{"compound": "cubic tungsten trioxide", "system": "-2% strain applied along the [110] axis", "method": "MACE-MPA-0 (machine-learned potential)", "strain-induced change in total energy [meV atom⁻¹]": 3.677, "σ_uniaxial (tensile > 0) [GPa]": -4.019}
{"compound": "Mg₂SrN₂", "space_group": "No. 99", "system": "-1.5% strain applied along the [100] axis", "method": "SevenNet-l3i5 (machine-learned potential)", "strain-induced change in total energy [meV atom⁻¹]": 1.679, "σ_uniaxial (tensile > 0) [GPa]": -2.143}